Calculations on PPdSr in P2_13, no. 198 with PET-OMat-S (machine-learned potential) yield a lowest optical phonon at the zone centre (negative if imaginary) of 63.93 cm⁻¹. With PBEsol, we obtain for AgInY4 in P4/mmm, no. 123 a lowest optical phonon at the zone centre (negative if imaginary) of 60.66 cm⁻¹. With PBEsol, we obtain for HfZr2NbN4 in R3m a lowest optical phonon at the zone centre (negative if imaginary) of 108.0 cm⁻¹. Calculations on W8Ru in I4/mmm with PET-MAD-S 1.6 (machine-learned potential) yield a lowest optical phonon at the zone centre (negative if imaginary) of 112.1 cm⁻¹. With PET-MAD-S 1.6 (machine-learned potential), we obtain for Cd3HgZnS5 in R3m a lowest optical phonon at the zone centre (negative if imaginary) of 20.87 cm⁻¹. Calculations on Mo6VW5 in Immm, no. 71 with PBEsol yield a lowest optical phonon at the zone centre (negative if imaginary) of 121.8 cm⁻¹. With PBEsol, we obtain for CdMg2Te5Zn2 in I-4m2, no. 119 a lowest optical phonon at the zone centre (negative if imaginary) of 32.76 cm⁻¹. With r2SCAN, we obtain for Mn5Fe2Ni3 in P4/mmm (remark: doubtful: it relaxed to a cell whose proportions differ from the given one's by over 8%) a lowest optical phonon at the zone centre (negative if imaginary) of 78.69 cm⁻¹. Calculations on CScSeY in P6_3mc, no. 186 with PBEsol yield a lowest optical phonon at the zone centre (negative if imaginary) of 83.42 cm⁻¹. With PET-OMat-S (machine-learned potential), we obtain for GeO8SrV2 in C2/m, no. 12 a lowest optical phonon at the zone centre (negative if imaginary) of 46.94 cm⁻¹. With PET-MAD-S 1.6 (machine-learned potential), we obtain for Ag2CaZn2 in I4/mmm, no. 139 a lowest optical phonon at the zone centre (negative if imaginary) of 88.73 cm⁻¹. With PET-OMat-S (machine-learned potential), we obtain for CaMgS2 in Cmcm, no. 63 a lowest optical phonon at the zone centre (negative if imaginary) of -33.38 cm⁻¹. With PBEsol, we obtain for AgCu6 in Immm a lowest optical phonon at the zone centre (negative if imaginary) of 70.49 cm⁻¹. Calculations on Ag3Au8Ga2 in Cmmm, no. 65 with PET-OMat-S (machine-learned potential) yield a lowest optical phonon at the zone centre (negative if imaginary) of 36.59 cm⁻¹. Calculations on Fe3PdPt2 in P2/m, no. 10 with EAM (force field) yield a lowest optical phonon at the zone centre (negative if imaginary) of 60.09 cm⁻¹. Calculations on GeMgPdPt in F-43m, no. 216 with PBEsol yield a lowest optical phonon at the zone centre (negative if imaginary) of 90.40 cm⁻¹.